First-principles data

| compound | symmetry | case | functional | remark | surface energy [J/m2] |
|---|---|---|---|---|---|
| Sc2ZnGa | Fm-3m | (110) surface, 7.0 Å film | N12 | doubtful: it includes the strain energy of another functional's geometry | 1.5 |
| tetragonal disodium chromate (100) surface | I$\bar{4}$2m | 13.8 Å film | HSE12s | doubtful: it includes the strain energy of another functional's geometry | 0.3 |
| tetragonal NiCoCaSi$_2$ (100) surface | I$\bar{4}$m2 | 7.7 Å film | HSE06 | doubtful: it includes the strain energy of another functional's geometry | 1.6 |
| monoclinic In$_5$Ag$_{12}$Au$_2$ (110) surface | C2/m | 13.3 Å film | HSE06 | doubtful: it includes the strain energy of another functional's geometry | 0.8 |
| tetragonal Bi$_2$CoLa$_4$ (100) surface | I4/mmm | 5.0 Å film | HISS | doubtful: it includes the strain energy of another functional's geometry | 0.7 |
| trigonal ordered Mg$_{0.25}$Zn$_{0.75}$Se$_{0.75}$Te$_{0.25}$ (11$\bar{2}$0) surface | P3m1 | 10.3 Å film | HISS | doubtful: it includes the strain energy of another functional's geometry | 0.3 |
| monoclinic Mn$_3$NaO$_6$ (010) surface | C2/m | 16.9 Å film | MACE-MPA-0 (machine-learned potential) | - | 1.1 |
| Ba2Rh | P-3m1 | (11-20) surface, 6.6 Å film | PBEsol | - | 0.4 |